| Compound | Symmetry | Method | Average of the 14 shortest interatomic distances from the Tl site [Å] |
|---|---|---|---|
| Tl2PbZn2S4 | C2/m | HSE | 3.650 |
| Tl2SrZn2S4 | C2/m | GGA-PBEsol | 3.573 |